DFT results

r2SCAN meta-GGA gives monoclinic Na$_{2}$C$_{2}$O$_{4}$N$_{8}$·3H$_{2}$O (space group C2, No. 5) a shear modulus of 9.4 GPa, a Young's modulus of 25.0 GPa, a Poisson ratio of 0.33, a density of 1.93 g/cm³, a hydrostatic bulk modulus of 21.8 GPa and a universal anisotropy index of 3.4. r2SCAN meta-GGA gives La2Ga7Al (space group P-4m2) a shear modulus of 25.9 GPa, a Young's modulus of 69.5 GPa, a Poisson ratio of 0.34, a density of 6.45 g/cm³, a hydrostatic bulk modulus of 72.1 GPa and a universal anisotropy index of 2.8. r2SCAN+rVV10 predicts that orthorhombic ZrLi$_{2}$Rb$_{2}$Te$_{4}$ (space group C222, No. 21) has a shear modulus of 9.3 GPa, a Young's modulus of 23.3 GPa, a Poisson ratio of 0.26, a density of 4.13 g/cm³, a hydrostatic bulk modulus of 15.9 GPa and a universal anisotropy index of 0.19. r2SCAN meta-GGA gives hexagonal InZnHf$_{4}$C$_{2}$ (space group P-6m2, No. 187) a shear modulus of 79.0 GPa, a Young's modulus of 199 GPa, a Poisson ratio of 0.26, a density of 11.2 g/cm³, a hydrostatic bulk modulus of 135 GPa and a universal anisotropy index of 0.57. r2SCAN meta-GGA gives monoclinic WNa$_{2}$Te$_{4}$O$_{12}$ (space group C2/c, No. 15) a shear modulus of 21.6 GPa, a Young's modulus of 54.8 GPa, a Poisson ratio of 0.27, a density of 5.67 g/cm³, a hydrostatic bulk modulus of 36.5 GPa and a universal anisotropy index of 1.3. As measured, it has a density of 5.66 g/cm³ (X-ray density, X-ray diffraction). r2SCAN meta-GGA predicts that tetragonal SnPd$_{4}$Ca$_{2}$Sb$_{3}$ (space group P-4m2, No. 115) has a shear modulus of 16.7 GPa, a Young's modulus of 46.9 GPa, a Poisson ratio of 0.41, a density of 7.34 g/cm³, a hydrostatic bulk modulus of 83.8 GPa and a universal anisotropy index of 0.27. r2SCAN meta-GGA gives tetragonal Ga$_{2}$Ba$_{3}$O$_{6}$ (space group I4/mmm, No. 139) a shear modulus of 49.1 GPa, a Young's modulus of 128 GPa, a Poisson ratio of 0.30, a density of 6.33 g/cm³, a hydrostatic bulk modulus of 107 GPa and a universal anisotropy index of 1.8. r2SCAN meta-GGA predicts that α-PbO2-type zinc fluoride has a shear modulus of 35.6 GPa, a Young's modulus of 96.5 GPa, a Poisson ratio of 0.35, a density of 5.05 g/cm³, a hydrostatic bulk modulus of 110 GPa and a universal anisotropy index of 0.41. Experimentally, ZnF2 (rutile, P42/mnm) has a shear modulus of 39.37 GPa (296 K, Hill average from single-crystal elastic constants, ultrasonic pulse), a Poisson's ratio of 0.341 (298 K, Hill average of single-crystal constants, ultrasonic pulse), a density of 4.96 g/cm³ (X-ray) and a bulk modulus of 109.57 GPa (298 K, isothermal, Hill average of single-crystal constants, ultrasonic pulse). r2SCAN meta-GGA predicts that monoclinic Au$_{2}$Mg$_{3}$Y$_{2}$ (space group C2/m, No. 12) has a shear modulus of 31.1 GPa, a Young's modulus of 80.8 GPa, a Poisson ratio of 0.30, a density of 6.74 g/cm³, a hydrostatic bulk modulus of 67.3 GPa and a universal anisotropy index of 0.74. r2SCAN+U predicts that CrSnRuO6 (space group P42nm) has a shear modulus of 96.0 GPa, a Young's modulus of 251 GPa, a Poisson ratio of 0.31, a density of 6.22 g/cm³, a hydrostatic bulk modulus of 216 GPa and a universal anisotropy index of 2.9. r2SCAN meta-GGA predicts that rhombohedral ZrSr$_{7}$Si$_{6}$O$_{21}$ (space group R-3, No. 148) has a shear modulus of 43.1 GPa, a Young's modulus of 111 GPa, a Poisson ratio of 0.29, a density of 3.95 g/cm³, a hydrostatic bulk modulus of 88.4 GPa and a universal anisotropy index of 0.30. r2SCAN meta-GGA predicts that 57R-silicon carbide (space group R3m, No. 160) has a shear modulus of 203 GPa, a Young's modulus of 469 GPa, a Poisson ratio of 0.16, a density of 3.22 g/cm³, a hydrostatic bulk modulus of 228 GPa and a universal anisotropy index of 0.11. Experimentally, SiC (4H, P63mc) has a density of 3.21 g/cm³. Experimentally, SiC (phase not stated) has a shear modulus of 190 GPa (typical value). Experimentally, SiC (α (mainly 6H), P63mc) has a Poisson's ratio of 0.16 (ceramic, hot-pressed, Al-based sintering aid, ultrasonic wave speeds). Experimentally, SiC (α, P63mc) has a Young's modulus of 490 GPa (single crystal, whisker, tensile modulus along whisker axis). Experimentally, SiC (β, F-43m) has a bulk modulus of 220 GPa. r2SCAN meta-GGA predicts that rhombohedral Y$_{5}$Ca$_{3}$Se$_{8}$ (space group R-3m, No. 166) has a shear modulus of 43.5 GPa, a Young's modulus of 108 GPa, a Poisson ratio of 0.25, a density of 5.07 g/cm³, a hydrostatic bulk modulus of 70.9 GPa and a universal anisotropy index of 1.2. r2SCAN meta-GGA predicts that tetragonal InY$_{2}$LaC (space group P4/mmm, No. 123) has a shear modulus of 55.3 GPa, a Young's modulus of 132 GPa, a Poisson ratio of 0.19, a density of 5.73 g/cm³, a hydrostatic bulk modulus of 71.7 GPa and a universal anisotropy index of 0.11. r2SCAN meta-GGA gives tetragonal Al$_{2}$AgLa$_{3}$ (space group P4/mmm, No. 123) a shear modulus of 25.6 GPa, a Young's modulus of 65.6 GPa, a Poisson ratio of 0.28, a density of 5.79 g/cm³, a hydrostatic bulk modulus of 50.0 GPa and a universal anisotropy index of 1.4. r2SCAN+rVV10 predicts that monoclinic ZrNi$_{2}$Te$_{3}$ (space group P2$_{1}$/m, No. 11) has a shear modulus of 16.2 GPa, a Young's modulus of 41.6 GPa, a Poisson ratio of 0.29, a density of 6.83 g/cm³, a hydrostatic bulk modulus of 27.2 GPa and a universal anisotropy index of 2.3.